fluorinated monoclinic ZrO2(001), with 7.5 bridging F per nm², etch step *ZrF2 + *O + HF(g) + HF(g) → *ZrF2-F + *O-H + HF(g) (HF splitting its H-F bond over ZrF2 and O, with a second HF as the proton's relay), A_cell = 1.07 nm²; r2SCAN+rVV10; final-state length of the newly formed Zr–F bond: 1.93 Å; final-state length of the newly formed O–H bond: 0.97 Å